Simulation summary

We ran DFT (PBEsol) on the Os₂W₃SiC(331) surface [#227] and found that its surface energy per unit area is 3.05 J/m2. We ran DFT (r2SCAN) on Pt₄Cu₃Sb (platinum copper antimonide) [#166] and found that its ΔH_f is -0.13 eV/atom. When Sc3Zr2ZnSb3 [P63/mcm] is calculated with r2SCAN+rVV10 (remark: the magnetic order is undecided), the net spin moment is 0.08 Bohr magnetons per atom. When the (0001) surface plane of PdTe₃ (palladium telluride) [#164] is calculated with r2SCAN+rVV10, the surface energy per unit area is 0.37 J/m2. When Zr3NiN [Cmcm] is calculated with DFT (r2SCAN), the ΔH_f is -1.05 eV/atom. We ran DFT (r2SCAN) on V₃Ni₁₀Cu₅Pb₂ intermetallic [#115] and found that its area-weighted mean surface energy from the Wulff construction is 0.65 J/m2, its percentage of total facet area from the dominant form in the equilibrium morphology is 77 %, its flatness of the equilibrium crystal habit is 6.56, its elongation of the equilibrium crystal habit is 1, its sphericity Ψ of the equilibrium particle shape is 0.55 and its nanoparticle formation energy (size 5 nm) is 0.049 eV/atom. We ran DFT (r2SCAN) on PrNiGa intermetallic [#62] and found that its modulus of rigidity (G) is 30 GPa and its elastic modulus is 81 GPa. We ran DFT (r2SCAN) on the (001) surface plane of Nb₃Cu₂Tl₂ intermetallic [#129] and found that its r²SCAN ΔE_ads(H) is 0.89 eV.